DFT results

ordered LiTa0.5Nb0.5O3 (#146), -2.25% (11-20) biaxial strain, out-of-plane dimension fixed by vdW-DF-cx (remark: doubtful) -> hole mass (harmonic mean over directions) 2.241 m_e
GaAlO3 (#148), uniaxially strained by -1.2% along [0001] by DFT (PBE) -> hole mass (harmonic mean over directions) 1.650 m_e, energy relative to the unstrained cell 1.570 meV/atom, uniaxial stress, positive in tension -4.048 GPa
ordered W0.25Mo0.75S0.5Se1.5 (#8), under biaxial strain of -3% in the (100) plane by GFN1-xTB (tight binding) (remark: doubtful: it relaxed to a cell whose proportions differ from the given one's by over 8%) -> hole mass (harmonic mean over directions) 1.095 m_e, energy relative to the unstrained cell 19.36 meV/atom, mean in-plane stress, positive in tension -5.678 GPa
Cs4TiSnCl12 (#123) by DFT (PBE) (remark: doubtful) -> hole mass (harmonic mean over directions) 3.113 m_e
K2Na3I5 (I4/mmm) by DFT (PBEsol) -> hole mass (harmonic mean over directions) 1.131 m_e, shear modulus (Hill average) 7.37 GPa, Young's modulus (Hill average) 18.87 GPa, elastic constant C11 22.93 GPa, elastic constant C12 13.91 GPa
HfPtS4 (P3m1), on the lattice of HfSnS4 by LDA (VWN) (remark: doubtful) -> hole mass (harmonic mean over directions) 1.569 m_e
TaVO5 (Cm) by DFT (PBE) -> hole mass (harmonic mean over directions) 2.163 m_e
PbCaHf2O6 (P4/mmm) by DFT (PBE) (remark: doubtful) -> hole mass (harmonic mean over directions) 1.995 m_e